{"formula": "D03 Fe₃Si(100)/orthorhombic AlInN₂(100) [wurtzite (11-20)] stack", "xc": "r2SCAN+rVV10", "shortest nearest-neighbor distance across the interface [Å]": 1.95, "interfacial dipole shift [eV]": 0.36}
{"formula": "NiAs-type RhTe(101̄0)/cubic PbSe(100) stack", "xc": "r2SCAN+rVV10", "shortest nearest-neighbor distance across the interface [Å]": 3.23, "interfacial dipole shift [eV]": 0.21}
{"formula": "orthorhombic HfSi₂(010)/orthorhombic BaTiO₃(100) stack", "xc": "r2SCAN+rVV10", "shortest nearest-neighbor distance across the interface [Å]": 2.11, "interfacial dipole shift [eV]": -0.07}
{"formula": "P-6m2 ZrTe(10-10) on Fd-3m ZnRh2O4(100)", "xc": "r2SCAN+rVV10", "shortest nearest-neighbor distance across the interface [Å]": 1.93, "interfacial dipole shift [eV]": -0.60}
{"formula": "I-4 Ni3P(100) on P-4m2 InGaAs2(100) [zincblende (110)]", "xc": "r2SCAN+rVV10", "shortest nearest-neighbor distance across the interface [Å]": 2.21, "interfacial dipole shift [eV]": 0.12}
{"formula": "monoclinic NbAs₂(001)/trigonal Te(101̄0) stack", "xc": "r2SCAN+rVV10", "shortest nearest-neighbor distance across the interface [Å]": 2.72, "interfacial dipole shift [eV]": -0.41}
{"formula": "hexagonal Ti₅Si₃(101̄0)/eulytite-type Bi₄Ge₃O₁₂(110) stack", "xc": "r2SCAN+rVV10", "shortest nearest-neighbor distance across the interface [Å]": 1.82, "interfacial dipole shift [eV]": -0.47}
{"formula": "cubic TiC(100)/tetragonal AgGaS₂(110) stack", "xc": "r2SCAN+rVV10", "shortest nearest-neighbor distance across the interface [Å]": 2.13, "interfacial dipole shift [eV]": -1.11}
{"formula": "cubic LaSb(100)/cubic CsH(100) stack", "xc": "r2SCAN+rVV10", "shortest nearest-neighbor distance across the interface [Å]": 2.80, "interfacial dipole shift [eV]": 2.90}
{"formula": "cubic FeCo(110)/cubic BP(110) stack", "xc": "r2SCAN+rVV10", "shortest nearest-neighbor distance across the interface [Å]": 2.02, "interfacial dipole shift [eV]": -0.17}
{"formula": "hexagonal Zr₃Al₃C₅(0001)/hexagonal BN(0001) stack", "xc": "r2SCAN+rVV10", "shortest nearest-neighbor distance across the interface [Å]": 3.39, "interfacial dipole shift [eV]": 0.33}
{"formula": "orthorhombic LaInO₃(110)/hexagonal WSe₂(0001) stack", "xc": "r2SCAN+rVV10", "shortest nearest-neighbor distance across the interface [Å]": 3.01, "interfacial dipole shift [eV]": 0.08}